DFT results

crystal; symmetry; system; method; remark; result
orthorhombic perovskite CaO3Os; -; -; r2SCAN; the magnetic order is undecided; net magnetic moment μ 0.0 μB/atom
C4Hf4Ta; No. 87; -; r2SCAN; -; "calculated density 12.90 g cm⁻³; energy relative to competing phases 83 meV per atom; E_coh 8.01 eV per atom; density of states at the Fermi energy 0.43 per eV per atom"
AsBr6HgRb2; No. 225; -; r2SCAN; -; "calculated density 4.51 g cm⁻³; energy relative to competing phases 71 meV per atom; E_coh 2.34 eV per atom; density of states at the Fermi energy 0.19 per eV per atom"
trinickel diarsenide (Ni3As2); No. 72; -; r2SCAN; -; volume 13 Å³/atom
Cr2Mg3O7; No. 36; -; r2SCAN+U with independent particles and r2SCAN+U's gap; -; "polarization-dependent absorption edge shift 0.02 eV; independent-particle electronic dielectric constant 7.21; α(589 nm) 21.86 per μm"
AlCu2GaS2Se2; No. 5; -; HSE06; with a line 97% as strong at 403 cm⁻¹; position of the strongest IR peak (HSE06) 421 cm^-1
(20-1)-oriented AsGa3Se2Te surface; No. 8; -; r2SCAN+rVV10; may be polar; surface energy γ 0.6 J/m²
Hf3Zn5; No. 63; -; r2SCAN+rVV10; -; "calculated density 10.77 g cm⁻³; energy relative to competing phases 40 meV per atom; E_coh 3.81 eV per atom; density of states at the Fermi energy 0.51 per eV per atom"
OTeZr; No. 129; -; strained cells' levels (r2SCAN, without spin-orbit coupling); -; deformation potential E_def of the valence band 5.9 eV
CrB-type VB; Cmcm; -; r2SCAN; -; "root-mean-square Fermi speed ⟨v_F²⟩^(1/2) 4.52 10⁵ m/s; ħω_p,a 3.50 eV; Drude plasma frequency for E ∥ b 4.43 eV; Drude plasma frequency for E ∥ c 4.38 eV"
scheelite-type CaF4Zn; -; -; HSEsol; -; enthalpy of formation -3.3 eV per atom
Pd5Sr; No. 191; -; r2SCAN with the coupling to phonons; -; electronic heat capacity coefficient calculated with r2SCAN, after any correction for spin-orbit interaction 16.94 mJ/(mol K²)
(211)-oriented Ag2BeS4Sn surface; No. 121; -; r2SCAN+rVV10; -; surface energy γ 0.7 J/m²
Be3MgTe4; No. 215; -; r2SCAN; -; bulk modulus K 52 GPa
InNV3; No. 221; -; r2SCAN, with independent particles; -; "k (film, λ = 193 nm) 2.54; Re(ñ) of the film at 193 nm 1.74; thickness for OD 3 at 193 nm 42 nm"
Ba4Bi4In; No. 137; -; r2SCAN; -; enthalpy of formation -1.0 eV per atom
BiGa2Te4; No. 126; -; r2SCAN+rVV10; -; volume 33 Å³/atom
BaF5La; No. 15; -; DD-RSH-CAM with spin-orbit coupling; -; calculated E_gap 12.6 eV
chalcopyrite GaInP2; -; -; an optimally tuned hybrid (PBE-based); -; "SR exact-exchange weight from optimal tuning 22.2 %; Wannier function spread (tuning orbital) 3.79 Å²"
pseudobrookite O5Sc2Ti; -; -; DD-r2SCANH; -; offset of the lowest direct gap above the band gap computed with DD-r²SCANH 0.09 eV
scandium carbodiimide (Sc2(CN2)3); No. 167; -; r2SCAN; -; largest eigenvalue of κ_lat (r2SCAN, phonon BTE, T = 300 K) 6.43 W/(m K)
Sr2CaReO6; P21/c; (011) surface; r2SCAN; perhaps lowered by a distortion; surface energy γ 1.1 J/m²
CaIn7; Fm-3m; -; r2SCAN; -; r2SCAN resistivity of a square wire of width 8 nm at room temperature 35.7 μΩ·cm
AsO2Tl; No. 57; -; r2SCAN+rVV10; -; "calculated density 7.20 g cm⁻³; energy relative to competing phases 21 meV per atom; E_coh 3.93 eV per atom"